ZnGe2SiTe2 (R3m), neutral Te-on-Zn antisite, 24-atom cell by PBE+D3(BJ) => mean outward relaxation of the nearest neighbours around the defect 0.363 angstrom, maximum host-atom displacement Δr$_{max}$ 1.572 angstrom
GaAl$_{3}$PAs$_{3}$ (Pm), neutral As vacancy defect (next to 3 Al and 1 Ga), 32-atom simulation cell by GGA-PBEsol => mean outward relaxation of the nearest neighbours around the defect -0.313 angstrom, maximum host-atom displacement Δr$_{max}$ 0.387 angstrom
zinc-blende gallium(III) phosphide (F-43m), neutral Ga vacancy defect, 32-atom simulation cell by GGA-PBE => mean outward relaxation of the nearest neighbours around the defect -0.097 angstrom, maximum host-atom displacement Δr$_{max}$ 0.097 angstrom
Sn2GeSi (R3m), neutral Ge-on-Sn antisite (next to 1 Ge and 3 Sn), 28-atom cell by GGA-PBE => mean outward relaxation of the nearest neighbours around the defect -0.132 angstrom, maximum host-atom displacement Δr$_{max}$ 0.140 angstrom
spinel cadmium indate (Fd-3m), neutral O vacancy defect, 28-atom simulation cell by GGA-PBE => mean outward relaxation of the nearest neighbours around the defect -0.077 angstrom, maximum host-atom displacement Δr$_{max}$ 0.354 angstrom
YSc$_{2}$InN$_{4}$ (C2/m), neutral In vacancy defect, 32-atom simulation cell by GGA-PBE => mean outward relaxation of the nearest neighbours around the defect 0.139 angstrom, maximum host-atom displacement Δr$_{max}$ 0.159 angstrom
GaSc$_{3}$O$_{6}$ (R-3), neutral Sc vacancy defect (site 2 of 2), 40-atom simulation cell by r2SCAN meta-GGA => mean outward relaxation of the nearest neighbours around the defect 0.206 angstrom, maximum host-atom displacement Δr$_{max}$ 0.223 angstrom
MnTiSe3 (P1), neutral Ti vacancy, 30-atom cell by r2SCAN+rVV10 => mean outward relaxation of the nearest neighbours around the defect 0.046 angstrom, maximum host-atom displacement Δr$_{max}$ 0.564 angstrom
NbW2MoSe8 (Pmm2), neutral Se vacancy (next to 1 Mo and 2 W), 24-atom cell by r2SCAN+rVV10 => mean outward relaxation of the nearest neighbours around the defect -0.043 angstrom, maximum host-atom displacement Δr$_{max}$ 0.063 angstrom
MgLa$_{2}$Ni$_{2}$ (P4/mbm), neutral Ni vacancy defect, 30-atom simulation cell by GGA-PBEsol => mean outward relaxation of the nearest neighbours around the defect 0.035 angstrom, maximum host-atom displacement Δr$_{max}$ 0.092 angstrom
ordered Hf$_{0.75}$Zr$_{0.25}$S$_{2}$ (C2/m), neutral S vacancy defect (site 3 of 4), 24-atom simulation cell by PBE+D3(BJ) => mean outward relaxation of the nearest neighbours around the defect 0.059 angstrom, maximum host-atom displacement Δr$_{max}$ 0.064 angstrom
lithium sulphide (Immm), neutral Li vacancy defect, (110)-oriented, in-plane biaxial strain of +3.6%, supercell size 24 atoms by GGA-PBE => mean outward relaxation of the nearest neighbours around the defect 0.081 angstrom, maximum host-atom displacement Δr$_{max}$ 0.173 angstrom
boron nitride (P-6m2), neutral B vacancy defect (site 2 of 2), 36-atom simulation cell by rev-vdW-DF2 => mean outward relaxation of the nearest neighbours around the defect 0.108 angstrom, maximum host-atom displacement Δr$_{max}$ 0.108 angstrom
Ga$_{3}$AsSb$_{2}$ (Cm), neutral Sb-on-As antisite defect, 30-atom simulation cell by GGA-PBE => mean outward relaxation of the nearest neighbours around the defect 0.138 angstrom, maximum host-atom displacement Δr$_{max}$ 0.145 angstrom
O3-potassium chromium disulfide, neutral Cr vacancy defect, 28-atom simulation cell by GGA-PBE => mean outward relaxation of the nearest neighbours around the defect 0.267 angstrom, maximum host-atom displacement Δr$_{max}$ 0.289 angstrom
ordered Ge$_{0.5}$Si$_{2.5}$N$_{4}$ (Pm), neutral Si vacancy defect (site 3 of 5), 28-atom simulation cell by GGA-PBE => mean outward relaxation of the nearest neighbours around the defect 0.138 angstrom, maximum host-atom displacement Δr$_{max}$ 0.182 angstrom